DFT results

Calculations on Ge on Zn's site in ZnTe (F-43m) with r²SCAN+rVV10 yield a nearest-neighbour Ge–Te distance, charge state +2 of 2.64 Å, a displacement of Ge from the lattice site in charge state +2 of 0.03 Å, a nearest-neighbour Ge–Zn distance, charge state -2 of 2.40 Å and a displacement of Ge from the lattice site in charge state -2 of 0.91 Å.

With r²SCAN+rVV10, we obtain for Ge on Te's site in trigonal Te (P3121) a nearest-neighbour Ge–Te distance, charge state -2 of 2.76 Å and a displacement of Ge from the lattice site in charge state -2 of 0.15 Å.